Simulation summary

r2SCAN+rVV10 gives OH adsorption on clean P6_3mc ZnO(10-10) (coverage 0.75 per nm², intact) (remark: a self-trapped state could be lower; the gap nearly closes, so it's sensitive to the cell and method) a shortest bond length between an O atom of the adsorbate and an Zn atom of the surface of 1.99 Å and a maximum change in O–H bond length upon adsorption of -0.012 Å.